Simulation summary

β-trisilicon tetranitride, Mn substituting for Si (Mn_Si), -2 charge state with 5 unpaired e⁻ by PBEsol (partly with r2SCAN force constants) + T-matrix (remark: not checked against measurements; the defect's scattering is probably a little low; a weak resonance can come from the cell's size; leaves out scattering by the defect's spin or reorientation; this method makes the pure crystal's conductivity far too high) -> resonance frequency for phonon scattering 4.6 THz
4H-SiC [P63mc], Au on C's site, 4H polytype, hexagonal (h) C site, charge +1 by HSE06 (partly with r2SCAN force constants) + T-matrix (remark: not checked against measurements; the defect's scattering is probably a little low; a weak resonance can come from the cell's size; from a small supercell, whose images affect the defect strongly) -> resonance frequency for phonon scattering 1.4 THz
wurtzite beryllium monoxide [P63mc, hexagonal], F substituting for O (F_O), net charge +1 e by HSE06 (partly with r2SCAN force constants) + T-matrix (remark: not checked against measurements; the defect's scattering is probably a little low; a weak resonance can come from the cell's size) -> resonance frequency for phonon scattering 6.8 THz
diamond (carbon), substitutional Nb impurity (Nb_C), defect charge +1, Nb relaxes away from the ideal site by HSE06 (partly with r2SCAN force constants) + T-matrix (remark: not checked against measurements; from a small supercell, whose images affect the defect strongly) -> resonance frequency for phonon scattering 7.4 THz
zinc-blende GeSi, interstitial Ni (Ni_i), ordered cell, neutral defect by r2SCAN + T-matrix (remark: not checked against measurements; the real, disordered material conducts heat much less well; rough, as an atom is too loosely held to be harmonic) -> resonance frequency for phonon scattering 1.7 THz
wurtzite gallium mononitride [P63mc, hexagonal], interstitial O (O_i), neutral charge state by HSE06 (partly with r2SCAN force constants) + T-matrix (remark: not checked against measurements) -> resonance frequency for phonon scattering 2.4 THz
diamond cubic Si [Fd-3m], Ga on Si's site, charge -1 by r2SCAN + T-matrix (remark: not checked against measurements) -> resonance frequency for phonon scattering 3.1 THz
zinc-blende boron monophosphide, Sb substituting for B (Sb_B), neutral charge state by HSE06 (partly with r2SCAN force constants) + T-matrix (remark: not checked against measurements; rough, as its electronic state depends on the k-points) -> resonance frequency for phonon scattering 2.3 THz
tetragonal rutile tin(IV) oxide, vanadium substituting for Sn, net charge +1 e by HSE06 (partly with r2SCAN force constants) + T-matrix (remark: not checked against measurements; the defect's scattering is probably a little low; a weak resonance can come from the cell's size; the change in the bonds probably reaches beyond the atoms calculated; rough, as an atom is too loosely held to be harmonic) -> resonance frequency for phonon scattering 0.83 THz
IGZO [R3m, rhombohedral], S substituting for O (S_O), ordered model, O site with 1 Ga and 3 Zn neighbors, q = 0 by PBEsol (partly with r2SCAN force constants) + T-matrix (remark: not checked against measurements; the real, disordered material conducts heat much less well) -> resonance frequency for phonon scattering 2.4 THz
zinc-blende InP [F-43m], vacancy on In's site, charge -3 by PBEsol (partly with r2SCAN force constants) + T-matrix (remark: not checked against measurements; the defect's scattering is probably a little low; a weak resonance can come from the cell's size; the change in the bonds probably reaches beyond the atoms calculated; from a small supercell, whose images affect the defect strongly; a lower structure may have been missed; this charge state may not be the stable one) -> resonance frequency for phonon scattering 2.8 THz
cubic boron nitride, interstitial Fe (Fe_i), net charge +2 e by r2SCAN + T-matrix (remark: not checked against measurements; the defect's scattering is probably a little low; a weak resonance can come from the cell's size; rough, as a distortion around the defect is nearly unstable) -> resonance frequency for phonon scattering 4.6 THz